DFT results

lithium indium ditelluride (100) (Pna2₁, No. 33)
functional: r2SCAN
surface energy: 0.33 J/m²

As₂SSc₃ (Immm, No. 71)
functional: r2SCAN
net magnetic moment: 0.00 μB per atom

BaHf6N9 (R-3)
functional: r2SCAN
density: 8.81 g/cm³
cohesive energy: 6.90 eV/atom
states at Fermi level: 0.361 per eV per atom

Cu₃O₄ (P1̄, No. 2)
functional: r2SCAN+U+rVV10
largest atomic moment: 0.57 μB
magnetisation: 0.00 T
lead of parallel spins over the best other order: -15.2 meV per magnetic atom

BPd₆Y₂ (0001) (R3̄m, No. 166)
functional: r2SCAN
surface energy: 1.36 J/m²

purple plague (gold dialuminide), (110)-oriented surface, slab: large
functional: RPBE
adsorption energy of O by RPBE: -1.73 eV

ScHSe (P-6m2)
functional: PBEsol
formation energy: -1.35 eV per atom

BiN₁₂Ni₁₁Zr₃₆ (Pmm2, No. 25)
functional: r2SCAN
shear modulus: 81 GPa
Young's modulus: 209 GPa

AuGa6Br6Cl5 (P1)
functional: r2SCAN+rVV10
formation energy: -0.91 eV per atom

C₄NTi₄W (P6₃/mmc, No. 194)
functional: r2SCAN
formation energy: -1.04 eV per atom

CuRbS₃Zr (Pnma, No. 62)
functional: r2SCAN
density: 3.94 g/cm³
energy above competing phases: 14 meV/atom
cohesive energy: 4.68 eV/atom

B₂Be₂N₅P (223̄) (C2, No. 5)
functional: r2SCAN
remark: may be polar
surface energy: 2.68 J/m²